gaseous ZrCl2(OMe)2, name: dichlorodimethoxozirconium; ωB97X-D3(BJ); ZPE 2.343 eV
amorphous InGaZnO4 quenched at 3 K/ps, O atom (neighbours Ga at 1.79 Å (which has 4 O), Zn at 1.90 Å (4 O), In at 2.15 Å (6 O)), quenched sample no. 5, free of defects; LAK ΔSCF on r²SCAN geometries (remark: not checked against measurements; a learned potential made the glass); O 1s core-level shift (CLS) from the mean O binding energy in the pristine film 0.10 eV
scandium interstitial in amorphous Si3N4, Fermi level at the middle of the band gap; r²SCAN (remark: not checked against measurements; a learned potential made the glass; the guest binds to a flaw of the glass in some cells); stable charge state q 1 e
pentamolybdenum trisilicide (Mo5Si3) (I4/mcm), C in an interstitial position (C_{i}); r²SCAN; defect relaxation volume (192-site supercell) 6.7 Å3; d_min(defect–Si) 1.88 Å; Bader charge of the C defect atom -2.32 e
scission by aqueous OH⁻ of the Zr–N bond in a Zr(OH)3-NHZr(OH)3 cluster modeling the oxidized surface of zirconium nitride, with 3 extra water molecules treated explicitly, 1 mol L⁻¹ etchant, via hydrolysis; ωB97M-V/C-PCM//B3LYP-D4 (remark: this method missed its lab check; no saddle was found, so a constrained structure stands in for it; includes the metal's uptake of water; the metal may hold too few waters; forms with a further bridge, which can be much lower, were left out); ΔG(separated reactants → TS) at 25 °C for Zr–N rupture -173.7 kJ mol⁻¹
H-capped Si(111) with H bonded 1:1 to the top-layer Si atoms, Si atom (in C3H9Si; bonded to 3 C, and to Si of the surface) of the adsorbed product of the step Si-H* + SiMe3(NMe2) → Si-SiMe3* + HNMe2, areal coverage of 0.87 per square nanometer; r²SCAN on r²SCAN+rVV10 geometries (remark: the product may have lower forms); ground-state Bader charge of Si 2.27 e; Bader charge of Si with the core hole (hole charge included) 1.03 e; adsorbate's uptake of Bader electrons in response to core ionisation (overstates the charge transfer) 0.93
AlMe3 adsorbed on amorphous SiO2 with 2.1 OSiMe3 and 2.1 OH per nm², molecular adsorption, coverage 0.69 nm⁻²; r²SCAN+rVV10 (remark: not checked against measurements; distant slab atoms move, so it may depend on the cell's size; one small patch, and a learned potential made the glass; the surface is metastable, as it has a lower form); ΔE_ads relative to ½ Al2(CH3)6(g) -0.57 eV
hydrogenated amorphous silicon carbonitride (SiCN:H) with 39% H (modelled as Si36N22C28H54), reaction Si-H + HF → Si-F + H2 of one molecule with one Si-H bond, at one 1.49 Å bond picked for a low transition state, with the attacked Si bonded to 1 H, 2 N and 1 C, and the leaving H to 1 Si, at the transition state; r²SCAN+rVV10 (remark: the glass is a bond-switching model; other bonds change too; the highest of 2 saddles); distance between the attacked Si and the leaving H 2.64 Å; distance of the molecule's fluorine atom from the attacked silicon atom 2.40 Å; distance between the F of the molecule and the transferred H 2.10 Å; interatomic distance from the departing H to the transferring H 0.75 Å
nitrogen incorporated in place of oxygen in an amorphous oxide of In, Ga and Zn in the atomic ratio 2:1:2, mean of the values at the individual sites; HISS (remark: a learned potential made the glass; not checked against measurements, and a related check on crystals missed); ΔE_rxn of O vacancy filling (½N2 reference, charge 0 → -1, EF = EC, negative when favored) -0.23 eV; ΔE_rxn of O vacancy filling (½N2 reference, charge +2 → -1, EF = EC, negative when favored) -0.66 eV
rutile TiO2 with 2 Al for Ti and 1 O vacancy in 16 formula units, lowest arrangement found, (001) film at +1% biaxial strain, space group Cm, the ideal rutile cell's axes a ≤ b; PBEsol (remark: the same calculation in PBEsol on the r2SCAN+rVV10 structure missed its lab check; the rutile cell can't hold a distortion that may lower it); aa component of the electronic dielectric tensor 6.05; high-frequency relative permittivity ε∞ in the b direction 6.05; ε∞ along c 7.47
F-modified monoclinic HfO2(001) carrying 7.6 bridging F per nm², after each of 3.8 O per nm² was replaced by 2 F, simulation cell with a 1.05 nm² cross-section parallel to the surface; r²SCAN+rVV10 (remark: the starting surface has a lower form); average Bader charge, before surface modification, on surface Hf atoms that receive 1 added F 2.76 e; mean Bader charge of surface Hf bonded to 1 added F, after modification 2.80 e; pre-modification mean length of intact back-bonds to F and O at surface Hf sites that receive 1 added F 2.167 Å; avg. length of intact Hf–F/Hf–O back bonds, after modification, surface Hf with 1 added F 2.099 Å
clean (110) surface of molybdenum, Ti atom (in Cl2Ti; bonded to 2 Cl, and to 4 Mo of the surface) of the adsorbed product of the step TiCl3* → TiCl2* + Cl* (earlier: TiCl4 dissociates at its bond to Cl), areal coverage of 0.89 per square nanometer; r²SCAN on r²SCAN+rVV10 geometries (remark: the product may have lower forms); ground-state Bader charge of Ti 1.15 e; Bader charge of Ti with the core hole (hole charge included) 0.80 e; adsorbate's uptake of Bader electrons in response to core ionisation (overstates the charge transfer) 1.29
polar dissociation of [CuCl]2(g) into CuCl⁺ and CuCl⁻ by electron impact; r²SCAN-D4//ωB97X-D3(BJ) (remark: not checked against measurements); thermochemical threshold Eth(0 K) 10.64 eV
the gas-phase dissociative ionization e⁻ + ReO → Re⁺ + O + 2 e⁻; r²SCAN-D4//ωB97X-D3(BJ) (remark: not checked against measurements; a ground state's spin is unsure; lacks the spin-orbit correction); thermochemical threshold Eth(0 K) 12.83 eV
Ni2Al3 (P-3m1), off-center F on the Ni site; PBEsol + defect scattering theory (remark: not checked against measurements); direction-averaged residual resistivity per atomic percent in the dilute limit 23.8 μΩ cm per at.%
the aqueous cleavage of the Si-N bond of Si(OH)3-NH2 (a cluster model of silicon nitride) by H2PO4⁻, 3 further explicit waters, etchant at 1 mol/L, associative path; LC-ωPBE-D3(BJ)/SMD//B3LYP-D4 (remark: this method missed its lab check); relative Gibbs energy of the pre-reactive complex (25 °C, separated reactants as zero) 7.5 kJ mol⁻¹; ΔG_TS1 relative to the sum of the isolated reactants (Si–O bond making, T = 25 °C) 20.9 kJ mol⁻¹; G(adduct intermediate) − G(separated reactants) at 25 °C -38.5 kJ mol⁻¹; Gibbs energy at 25 °C of the second transition state, where the silicon–nitrogen bond breaks, referenced to infinitely separated reactants -5.0 kJ mol⁻¹; ΔGPC relative to isolated reactants (T = 25 °C) -54.4 kJ mol⁻¹